Computed values

With r2SCAN+rVV10//rev-vdW-DF2, we obtain for the reaction Ru(EtCp)(dmpd)* → Ru(dmpd)* + (EtCp)* on Ru(0001) precovered with 0.6 (EtCp) per nm² (1.59 nm² cell, dmpd: 2,4-dimethylpentadienyl) (remark: the same calculation in rev-vdW-DF2 missed its lab check on clean surfaces' barriers; DFT didn't follow the whole path; the saddle is mainly another motion than the bond's breaking; the clean surface's value is doubtful) a change in transition-state energy from the clean surface, with both energies relative to the gas of 0.48 eV.

With B2GP-PLYP-D3(BJ)//ωB97X-D3(BJ), we obtain for the gas-phase dissociative ionization e⁻ + ZnEt(iPr) → ZnEt⁺ + iPr + 2 e⁻ (remark: not checked against measurements) a 0 K thermochemical limit for the reaction of 9.47 eV.

With LAK + Boltzmann transport with a constant mean free path, we obtain for Al1 Pt1 Zr1 (P-62m, #189) (r2SCAN-optimized geometry) (remark: the same calculation in r2SCAN missed its lab check; so anisotropic that a polycrystal's value can lie far from the mean) an ordinary low-field Hall coefficient R<sub>H</sub> for B ∥ a at 295 K (negative for electrons) of 5.87 ×10⁻¹⁰ m³/C, an ordinary part of the weak-field Hall coefficient at 295 K for H//c (R<sub>H</sub> < 0 if electron-like) of 8.26 ×10⁻¹⁰ m³/C and a 295 K ordinary Hall coeff. (low field, avg. over directions, − for electrons, + for holes) of 6.67 ×10⁻¹⁰ m³/C.

Calculations on Ge–O bond cleavage in GeH(GeH<sub>3</sub>)<sub>2</sub>–OH (germanium cluster model) by H<sub>3</sub>PO<sub>4</sub> in aqueous solution (microsolvated by 3 extra waters, 1 mol/L etchant, direct reaction without forming an adduct, not the most favorable path found) with r2SCAN-D4/SMD//B3LYP-D4 (remark: this method missed its lab check; rough, as a constrained structure stands in for a saddle) yield a Gibbs free energy barrier at 25 °C (largest rise from the reactants or any preceding minimum) of 56.7 kJ mol⁻¹.

With dielectric-dependent range-separated hybrid r2SCAN, we obtain for Ge_Sn defect in a free-standing SnO monolayer (remark: the defect holds the carrier little better than the perfect sheet does; an unsure charge correction; such values missed their lab check) a (-/2-) CTL above the VBM of 4.69 eV, a (-/2-) CTL below the CBM of 0.93 eV and a vacuum-referenced (-1/-2) charge transition level of -2.36 eV.

With scalar-relativistic LDA, we obtain for the chlorine–rhodium neutral-atom pair in isolation (most stable electronic state found, E = 0 for the dissociated atoms) (remark: not checked against measurements) a pair potential V(r) at r = 2 Å of -4.390 eV.

With DD-r2SCAN, we obtain for vanadium incorporated on the Ga sublattice in InGaZnO<sub>4</sub> (IGZO) (P2/m, #10) (cation-ordered structure, lowest-energy configuration for each charge state) (remark: the supercell may bias an open shell's anisotropy; not checked against measurements) a lowest principal value of the force dipole tensor at defect charge q = +1, Fermi level at the top of the valence band (positive when it dilates the crystal) of -1.0 eV, a P<sub>2</sub> (principal elastic dipole components ordered P<sub>1</sub> ≤ P<sub>2</sub> ≤ P<sub>3</sub>, positive = expansive), q = +1, E<sub>F</sub> = E<sub>VBM</sub> of 1.1 eV and an elastic dipole tensor, max. principal value (q = +1, E<sub>F</sub> at VBM, > 0 for expansion) of 6.5 eV.

With r2SCAN on r2SCAN+rVV10 geometries, we obtain for an unsupported 6-cation-layer HfO<sub>2</sub> (001) slab cleaved from the centrosymmetric orthorhombic Pbcn phase (indices for (a, b, c) = (4.9, 5.7, 5.2) Å, 1 H<sub>2</sub>O(ads) per 28 Å² on each side) (remark: not checked against measurements) a relative energy ΔE taking the bulk m-phase (P21/c) and isolated H<sub>2</sub>O at 0 K as zero of 311.7 meV per cation and a bulk energy of the parent phase with respect to monoclinic P21/c bulk of 92.7 meV per cation.